Simulation summary

Q: What does optB88-vdW//rev-vdW-DF2 give for the reaction AlH2(EtCp)* → AlH(EtCp)* + H* on Al-terminated NiAl(100) (remark: this method puts whole depositions too far uphill; an adsorbate's ring lies on the surface, and has nearly left its metal)?
A: The reaction energy for separately adsorbed reactants and products is -0.11 eV.